Simulation summary

r2SCAN meta-GGA gives an O atom (bonded to 3 In and 1 Zn; 2.75 Å from the defect) at interstitial H (charge -1; as H on metal; nearest metals Zn at 1.9 Å, Ga at 2.0 Å, In at 2.1 Å, In at 3.1 Å and In at 3.1 Å) in In-Ga-Zn oxide (amorphous, 10:1:1 metal atomic ratio) (remark: not checked against measurements; a learned potential made the glass; usually not the lowest form at this charge; without the cell's charged background, about 0.2 eV higher per unit of positive charge; with the core hole its sign may differ) an initial-state O 1s binding energy relative to the average for oxygen in the defect-free film of 0.42 eV and an O 1s BE shift (initial state only, same atom, defective minus pristine) of -0.08 eV.
r2SCAN meta-GGA predicts that C_O-H complex near the a-HfO2/a-InGa3Zn2O8 interface (in the amorphous InGa3Zn2O8, 1.9 Å away from interface 1) (remark: one site in one model; the passivant doesn't stay bonded at the defect; this method missed its lab check) has an O-H bond length, charge state +7 of 0.970 angstrom, a ν̃_harm(O-H), charge state +7 of 3706 cm⁻¹, an O-H stretch wavenumber with anharmonic correction, charge +7 of 3536 cm⁻¹, a harmonic O-D stretching-mode wavenumber in the +7 charge state of 2698 cm⁻¹ and an anharmonic stretch wavenumber of the O-D bond, charge +7 of 2607 cm⁻¹.